With OFR2, we obtain for GaInCu2Pt4 [I4/mmm] a mean density of states in a window of roughly ±0.4 eV centred on EF of 0.245 states/eV per atom.
Calculations on a (100) slab of CuSrSF [P4/nmm] (17.5 Å thick layer) with r²SCAN+D4 yield a CBM depth below vacuum of 1.7 eV.
Calculations on Al7Ni2Co3Pt2 [P2/m] with SevenNet-l3i5 (machine-learned potential) yield a bulk modulus B0 of 178 GPa.
Calculations on a Sb-for-Fe substitution in FeGe2 (iron digermanide) [I4/mcm] (1 in every 8 substituted) with PBEsol yield a mean density of states in a window of roughly ±0.4 eV centred on EF of 0.587 states/eV per atom, an electron spin polarization in an energy window around EF of -17.71 %, a total spin moment ms of the cell of 5.116 μ_B and a largest atomic spin magnetic moment of 1.576 μ_B.